Calculated properties

diamond cubic Si [Fd-3m], Ge on Si's site next to interstitial C, charge 0, atom: Si with 1 C at 1.80 Å, 2 Si at 2.32 Å and 1 Ge at 2.50 Å, 1.8 Å from the defect by HSE06 ΔSCF on r2SCAN geometries (remark: such values missed their lab check; one k-point can split like atoms by about 0.3 eV; the frozen core may make Si's shifts 10 to 20% too large) -> Si 2p binding energy shift with respect to the pristine bulk 0.21 eV
Al(CH3)2Cl_ads → Al(CH3)Cl_ads + CH3_ads on CuAl2(001) (θ phase, Al termination, 21.9 preadsorbed Cu/nm²), 1.46 nm² surface supercell by optB88-vdW//rev-vdW-DF2 (remark: the same calculation in rev-vdW-DF2 missed its lab check on clean surfaces' barriers; the layer has a lower arrangement that the search missed; the barrier may be too high, as the path starts above the reactants' lowest state; the surface itself rearranges; counts from the reactant's rearranged layer; the top may be too high, as its layer is in a higher form than the reactant's; the layer is metastable) -> transition-state energy referenced to the vapor-phase reactant -0.79 eV, change in transition-state energy from the clean surface, with both energies relative to the gas 0.20 eV
an isolated pair of neutral Sc and W atoms, lowest electronic state found, classical scattering by the repulsive part of the potential, by centre-of-mass energy by scalar-relativistic ωB97M-V (remark: not checked against measurements) -> diffusion cross-section Q⁽¹⁾ at E = 100 eV 4.06 Å², diffusion cross-section Q⁽¹⁾ at E = 300 eV 2.61 Å², diffusion cross-section Q⁽¹⁾ at E = 1000 eV 1.47 Å², diffusion cross-section Q⁽¹⁾ at E = 3000 eV 0.779 Å²
(100)-oriented Si0.5Ge0.5 with a bare surface (tilted dimers, p(2×2) superstructure) by r2SCAN ΔSCF on r2SCAN+rVV10 geometries (remark: one random arrangement of the alloy; a 3p hole stands in for the 3d one) -> Ge 3d5/2 binding energy (interior line, about 4 Å deep, referenced to the vacuum level, calibrated to one measured line) 33.92 eV